DFT-PBEsol gives N-vacancy-assisted migration of N-site S in WC-type TaN (path: the lowest for long-range travel within one plane) (remark: a rival form or path lies close; not checked against measurements) a lowest principal value of the migration dipole tensor, P_saddle − ⟨P_ground⟩ with the ground state averaged over its orientations (positive when it dilates the lattice) of -2.3 eV, a ΔP_2 (ΔP_1 ≤ ΔP_2 ≤ ΔP_3), principal values of the saddle-point elastic dipole minus the orientation-averaged ground-state dipole, positive = expansive of 4.4 eV and a highest principal value of the activation elastic dipole tensor (saddle point minus orientation-averaged ground state, positive for expansion) of 11.5 eV.

r²SCAN+rVV10 gives a surface O atom (bonded to Hf, and to C of the adsorbate; 0.7 Å above the adsorbate-free surface's top heavy atom) beside reacted hexafluoroacetylacetone (enol) (split into C5HF6O2 (on Hf and O) and H (on O)) on HfO₂(001) (monoclinic, clean surface) (coverage 0.95 per nm²) (remark: the surface is metastable, as it has a lower form; other products may be lower) a bonded O–Hf distance of 1.99 Å and a d(O–C_ads) of 1.38 Å.

TASK on r²SCAN+rVV10 geometries gives a shorted capacitor of polar (Pca21) Hf0.5Zr0.5O2 (001) between O-ended IrO2(100) electrodes (8 cation planes thick, ordered alloy, rutile IrO2 strained to fit the film, abrupt single-domain model, polarization counted from cubic fluorite, with 1/2 O added for each outermost cation at its top interface, polarized toward the top interface) (remark: the same calculation in HSE06 missed its lab check; an electrode reconstructed) a Φ_n (P pointing away from the interface) of 4.35 eV, an electron barrier height for polarization directed toward the interface of 5.12 eV, a p-type Schottky barrier with polarisation pointing away from the interface of 1.04 eV and a hole barrier height for polarization directed toward the interface of 0.26 eV.

DFT-r2SCAN gives Bi at the coincidence interface of Cu(001) with TiN(001) (one solute atom per 0.83 nm², matched at 13:9 surface cells, rotated by 33.7°, TiN strained by 1.5% and 1.5%) (remark: not checked against measurements; an idealized interface, with no sites tried inside the TiN) a segregation energy at the preferred site with respect to the substitutional position in bulk Cu (negative = exothermic) of -1.29 eV.

HISS gives an O vacancy near the interface of orthorhombic HfO2(100) on amorphous SiO2 (0.3 Å into the orthorhombic HfO2 from interface 2, at a site bonded to 2 Hf + 1 Si) (remark: one site in one model; a nearby site is lower; a lower state of another sort isn't counted; the same calculation in HSE06 missed its lab check) an effective electron correlation energy, U_eff, of the defect in charge state 0 of 2.72 eV.

PBEsol ΔSCF on r²SCAN geometries predicts that the Mo_W–Cl_Se complex in 2H-WSe₂ (P6₃/mmc, No. 194) (2H polytype, at the measured lattice, charge +1, atom: Cl with 1 Mo at 2.47 Å and 2 W at 2.47 Å, part of the defect) (remark: such values missed their lab check, which had only other elements) has a Cl 2p binding energy minus that of chlorine substituting for selenium in charge state +1 of -0.11 eV.

TASK on r²SCAN geometries predicts that Ca-doped InSb (F-43m, 4.5×10²⁰ cm⁻³, 3.12% of In sites substituted) (periodic array of neutral dopants, at the undoped r2SCAN+rVV10 lattice, no spin-orbit coupling) (remark: the same calculation in HSE06 missed its lab check) has an upward shift of the absorption onset energy of 0.476 eV, a hole optical effective mass of 0.416 m0 and a bare plasma frequency ω_p of 1.22 eV.

DFT-r2SCAN predicts that N migration by the interstitial mechanism in NbC (Fm-3m) (remark: not checked against measurements; the barrier differs much at the rougher settings that chose the path) has a migration barrier for 3D diffusion without ZPE correction of 1.06 eV and an activation barrier for 3D migration including zero-point vibrational energy of 1.01 eV.

r²SCAN+rVV10//rev-vdW-DF2 predicts that cleavage of hydrogen from surface-bound CH₃NCH₂, with CH₃NCH and H both staying adsorbed, on Ni₂Al₃(101̄1) terminated by aluminum (remark: the same calculation in rev-vdW-DF2 missed its lab check) has a barrier height from the adsorbed reactant to the transition state of 0.71 eV and a transition-state energy relative to the gas-phase reactant of -1.97 eV.

optB88-vdW//rev-vdW-DF2 gives H* on Cl-precovered, Al/Rh-terminated RhAl(110) (3.0 Cl/nm²) (1.01 nm² cell) (remark: the same calculation in rev-vdW-DF2 missed its lab check on clean surfaces) an energy of formation from H₂(g) of -0.46 eV and a weakening of adsorption relative to the clean surface (positive if weaker) of -0.03 eV.

DFT-r2SCAN gives the C_Al–C_Al complex in α-Al₂O₃ (R3̄c, No. 167) (charge -2, Ci symmetry, atom: the other of the defect's two C, with 1 C and 2 O as neighbours) an Einstein frequency along the stiffest axis (all other atoms fixed) of 1503 cm⁻¹, a second-highest vibrational wavenumber from the single-atom partial Hessian (all other atoms frozen) of 1135 cm⁻¹ and an Einstein wavenumber along the softest principal axis (all other atoms fixed) of 522 cm⁻¹.

DFT-r2SCAN predicts that an extra Ga atom in amorphous La2Si2O7 (charge +3, mean over cells) (remark: a learned potential made the glass) has an atoms-in-molecules charge of Ga in the pre-migration state of 1.97 e, a total magnetisation at the starting point of the migration path of 0.0 μ_B, a d_NN(Ga) in the initial state of migration of 1.80 Å and a glass strain energy at the initial minimum of the migration path of 5.92 eV.

r²SCAN ΔSCF on r²SCAN+rVV10 geometries predicts that an F atom (bonded to C, and to Mg of the surface; F-C 1.44 Å, F-surface Mg 2.22 Å; one of 2 alike) of intact adsorbed hexafluorobutadiene on pristine MgO(100) (coverage 0.71 per nm²) (remark: not checked against measurements; at best metastable, as a reacted form is lower) has a core-level F 1s binding-energy shift relative to F bonded to C in gaseous C₄F₆, F-C 1.31 Å of -3.69 eV, an initial-state part of the F 1s shift (relative to F bonded to C in gaseous C4F6, F-C 1.31 Å) of -2.09 eV and a final-state (screening) part of the F 1s shift (relative to F bonded to C in gaseous C4F6, F-C 1.31 Å) of -1.60 eV.

RPBE on r²SCAN geometries predicts that Y on Ni's site in NiAl (Pm-3m) (remark: not checked against measurements; may not be converged with the cell's size) has a dissolution energy of Y with elemental bulk Y and Ni as reference states of 3.52 eV.

rev-vdW-DF2 predicts that subsurface interstitial Si under the Nb(110) surface (1.6 Si atoms/nm², most stable site 2.15 to 4.3 Å deep) (remark: metastable, as a structure with a displaced host atom lies lower) has a Si height above the topmost atoms of the clean surface of -3.40 Å, a minimum Si–Nb interatomic distance of 2.31 Å and a partial charge on Si from Bader analysis of -0.92 e.

DFT-PBEsol gives the band of the rock of CH3 bonded to Ru and Si (mixed with the rock of CH3 bonded to Si; the highest in wavenumber of 3 such; one mode per cell) at the reacting site before the step SiMe3* → SiMe2* + Me* (earlier: SiMe3(NMe2) dissociates at its bond to NMe2) on bare Ru(0001) (1.0 nm² cell) (remark: not checked against measurements) an absolute IR intensity A per cell (E-field perpendicular to the surface) of 30 km/mol.

DFT-r2SCAN gives the Cd_In–C_P complex in zinc blende InP (charge -1, C3v symmetry, local vibrational mode: the highest of 2, 2-fold degenerate) (remark: a nearby empty level may soften the modes too much; may depend on the cell's size and k-points) a harmonic frequency of 531 cm⁻¹ and a harmonic frequency with ¹³C substituted for ¹²C at the defect C atom of 511 cm⁻¹.

HSE06 on r²SCAN+rVV10 geometries predicts that wurtzite-type AlN containing Si at 6.25% of cation sites and charge-balancing cation vacancies at 2.08% of cation sites ((0001) film at +3% biaxial strain, one quasi-random Al44Si3N48 cell, lowest unconstrained path found for polarization reversal in 48 formula units) has a calculated band gap (at the transition state) of 3.97 eV.

BEEF-vdW on rev-vdW-DF2 geometries gives an ordered monolayer of the phosphonic acid C18H39O3P (R-PO(OH)2 → RPO3H* + ½ H2, R = octadecyl) on bare Al(111) surface (3.63 molecules per nm², 1 per cell) (remark: not checked against measurements; a thicker slab binds a little more weakly) a per-molecule reaction energy ΔE_r (from the uncoated surface and gaseous reactant, ΔE_r < 0 favorable) of -3.35 eV.

LAK ΔSCF on r²SCAN geometries predicts that an O atom (of a hydroxyl; neighbours Zn at 2.10 Å (which has 5 O), In at 2.21 Å (4 O), In at 2.30 Å (6 O); H at 0.968 Å; 0.97 Å from the defect) at interstitial H (charge -1; as a hydroxyl; nearest metals Zn at 2.4 Å, Zn at 2.7 Å, In at 2.7 Å, In at 2.9 Å and In at 2.9 Å) in amorphous In-Ga-Zn-O (In:Ga:Zn = 3:1:1) (remark: a learned potential made the glass; metals trap two of the electrons, and in HSE06 such forms are almost never as stable as charge +1; includes a lasting rearrangement of the glass; without the cell's charged background, about 0.2 eV higher per unit of positive charge) has an O 1s binding energy relative to the average for oxygen in the defect-free film of 1.84 eV.

DFT-r2SCAN predicts that an O atom (bonded to 3 Ga and 1 Zn; 3.75 Å from the defect) at an O vacancy (charge 0; the missing O was bonded to 3 Ga; nearest metals Ga at 1.5 Å, Ga at 1.5 Å, Ga at 2.4 Å, Ga at 2.9 Å and Ga at 3.3 Å) in amorphous GaZnO_x (Ga/Zn = 5/1) (remark: not checked against measurements; a learned potential made the glass; with the core hole its sign may differ) has an O 1s XPS binding energy shift (initial-state approximation) referenced to the mean of all O sites in the defect-free film of 0.17 eV and a defect-induced initial-state shift in the O 1s binding energy of the same atom of 0.00 eV.

ωB97M-V/C-PCM//B3LYP-D4 gives the aqueous-phase attack of the H₂PO₄⁻ ion that cleaves the Si–N bond of Si(NHSiH₃)(OH)₂-NHSiH₃ (a cluster representing silicon nitride) (3 further explicit waters, etchant at 1 mol/L, associative path) (remark: this method missed its lab check; the change with temperature is unreliable; ωB97M-V's Si-N barriers are far below those from measured etch rates) a log10 of the per-bond transition state theory rate in s⁻¹ at 80 °C in 1 M etchant of 2.6 and a log10 of the per-bond transition state theory rate in s⁻¹ at 160 °C in 1 M etchant of 2.4.

HISS gives B on Si's site next to N on Si's site in diamond cubic Si (Fd-3m) (net spin 0 μB at charge 0 and 1 μB at charge -1) (remark: such values missed their lab check) a photoluminescence linewidth at 0 K for recombination of a valence-band hole with the defect in charge state -1 of 0.15 eV.

HISS gives an O vacancy near the interface of amorphous SiO2 on β-Ga2O3(-201) (5.7 Å into the amorphous SiO2 from interface 1, at a site bonded to 2 Si, Fermi level at the VBM of β-Ga2O3, against O2 molecules) (remark: one site in one model; not converged with the cell's size; not checked against measurements) an E_form(q = +2) of 0.93 eV.